DFT results

NiAgCu2 in R3m / PBE (remark: doubtful: it includes the strain energy of another functional's geometry) / heat of formation 0.2 eV per atom
Zn5S3Se2 in R3m, at 1 GPa / r²SCAN+D3(BJ)-ATM / effective mass of electrons 0.18 m0
PbSi₃C₄ in R3m, #160, cell parameters taken from GeSi₃C₄ / GFN1-xTB (tight binding) (remark: doubtful: it relaxed to a cell whose proportions differ from the given one's by over 8%) / DOS near EF (about ±0.2 eV) 0.456 states/eV per atom
cubic iron(II,III) oxide, pressure: 2 GPa / PBE / DOS near EF (about ±0.4 eV) 0.444 states/eV per atom / spin polarisation of the electronic states near the Fermi level -75.67 % / maximum local spin moment 3.356 μ_B [experiment: Fe3O4 (Fd-3m) at ambient pressure: ordered moment 4 μB (powder, for Fe, 298 K, A (tetrahedral) site, room temperature uncertain)]
InB₃N₄ in Imm2, #44 / LDA / cell volume per atom 11 Å^3/atom
Rb₄Pd₃Ni₃S₈ in C2, #5, (001) biaxial strain, ε = +2% / SevenNet-0 (machine-learned potential) / elastic strain energy 1.787 meV atom⁻¹ / half-trace of the in-plane stress tensor (compression negative) 0.588 GPa
HfZrO₄ (HZO) in Pban, #50 / PBE / computed Eg (direct) 4.330 eV
TaWMo₂S₈ in Pmm2, #25, uniaxial strain ε = +0.8% along [001] / PBE+D3(BJ) / a 3.187 angstrom / unit-cell parameter b 11.95 angstrom / unit-cell edge length c 5.577 angstrom / ρ_calc 6.356 g/cm³ / average nearest-neighbour interatomic distance 2.413 angstrom / minimum distance from S to its nearest neighbors 2.408 angstrom
ZrSi₃O₈ in P4̄m2, #115, (001) biaxial strain, ε = -1.5% / PBEsol (remark: doubtful) / hole effective mass (harmonic mean over directions) 1.823 m0
CdCu₃O₄ in Pm, #6, (001) biaxial strain, ε = +2.4% / PET-OMat-S (machine-learned potential) / cell volume per atom 13 Å^3/atom
beta-tin silicon, (001) biaxial strain, ε = +2% / GFN1-xTB (tight binding) (remark: without LO-TO splitting) / maximum zone-center phonon frequency (no LO-TO splitting) 264 cm^-1 [experiment: unstrained Si (diamond, Fd-3m): highest zone-centre phonon 520.2 cm⁻¹ (single crystal, 298 K, Raman scattering)]
CoZn in P6̄m2, #187, (0001) biaxial strain, ε = +2.25% / revPBE (remark: doubtful) / elastic strain energy 10.55 meV atom⁻¹
rhombohedral Sb in R-3m, -2.25% uniaxial strain along [1-100], other dimensions held / PBE / average nearest-neighbour interatomic distance 2.929 angstrom / minimum distance from Sb to its nearest neighbors 2.929 angstrom / d_max from Sb to its first coordination shell 3.399 angstrom
TaNbS₄ in P3̄m1, #164 / PBE+D3(BJ) / cell volume per atom 18 Å^3/atom
InAl7P5As3 in Cm / PBE / avg. NN distance at the Al site (4 neighbors) 2.430 angstrom
hcp Pd in P63/mmc / PBEsol / bulk modulus B0 202 GPa [experiment: Pd (phase not stated): bulk modulus 192.4 GPa (single crystal, 180 K, from cubic single-crystal elastic constants)]